First-principles data

At the RPBE at r²SCAN's lattice level, a nearest-neighbor Si(Hf)–B(Si) pair in hafnon (HfSiO₄) (defect charge -2, Cs point symmetry) shows a mean distance from B to 2 O neighbours (for the defect's B) of 1.468 Å.